Calculated properties

When the (H_i + Zn_Ga) complex in indium gallium zinc oxide (P2/m) (Ga and Zn ordered in rows, charge +1, spin 1/2, about C1 symmetry, nucleus: Zn with 5 O at 1.93 to 2.17 Å, part of the defect, 2.06 Å from the atom with the most spin) is calculated with HSE (remark: the isotropic part lacks core polarization), the ⁶⁷Zn principal hyperfine coupling constant (smallest in magnitude) is -12.1 MHz, the principal component of A(⁶⁷Zn) with the second-largest absolute value is -13.0 MHz and the largest-magnitude principal value of the ⁶⁷Zn hyperfine tensor is -14.6 MHz.
We ran HSE on the v_O defect in wurtzite zinc monoxide (P63mc) (charge +1, spin 1/2, about C3v symmetry, nucleus: Zn with 4 O at 1.96 to 1.97 Å, 3.25 Å from the atom with the most spin) (remark: this charge is never the stable one; the isotropic part lacks core polarization) and found that its ⁶⁷Zn principal hyperfine coupling constant (smallest in magnitude) is -4.41 MHz, its principal component of A(⁶⁷Zn) with the second-largest absolute value is -4.71 MHz and its largest-magnitude principal value of the ⁶⁷Zn hyperfine tensor is -4.71 MHz.
When the (Zn_Si + Ge_Si) complex in diamond cubic elemental silicon (Fd-3m) (charge -1, spin 1/2, about Cs symmetry, nucleus: Zn with 3 Si at 2.35 Å and 1 Ge at 2.55 Å, part of the defect, 2.55 Å from the atom with the most spin) is calculated with HSE (remark: sensitive to the k-mesh; the isotropic part lacks core polarization), the ⁶⁷Zn principal hyperfine coupling constant (smallest in magnitude) is 8.39 MHz, the principal component of A(⁶⁷Zn) with the second-largest absolute value is -20.5 MHz and the largest-magnitude principal value of the ⁶⁷Zn hyperfine tensor is -20.9 MHz.